DFT results

Task: estimate the rev-vdW-DF2 result for the band of the wag of SiH2 bonded to Cl and Ge (one mode per cell) at the reacting site after the step SiH2Cl2(g) → SiH2Cl* + Cl* (at neighbouring atoms of two dimers in one row (bare Ge and bare Ge)) on otherwise H-terminated Si(001)-2×1 (in-plane cell area of 2.4 nm²) (remark: the product may have lower forms).
Answer: vibrational frequency in the harmonic approximation 775 1/cm

Q: What does rev-vdW-DF2 give for the band of the N-C stretch of CH3 bonded to N (mixed with the N-C stretch of CH2 bonded to C and N; skeletal bend at Hf bonded to five N; the higher in wavenumber of 2 such; one mode per cell) at the reacting site after the step N-H* + Hf(NEtMe)4 → N-Hf(NEtMe)3* + HNEtMe on α-cristobalite SiO2(101) with 4.9 NH2 per nm² (1.6 nm² cell) (remark: such values missed their lab check in r2SCAN+rVV10; one of several forms of this termination; the product may have lower forms)?
A: The vibrational frequency in the harmonic approximation is 1104 1/cm.

Q: What does rev-vdW-DF2 give for the band of the free N-H stretch of hydrogen-bonded NH2 bonded to Hf and Si (one mode per cell) at the reacting site after the step N-H* + Hf(OMe)4 → N-Hf(OMe)3* + MeOH on β-Si₃N₄(0001) functionalized with NH₂ at 6.0/nm² and NH at 6.0/nm² (in-plane cell area of 1.5 nm²) (remark: such values missed their lab check in r2SCAN+rVV10; the product may have lower forms)?
A: The vibrational frequency in the harmonic approximation is 3385 1/cm.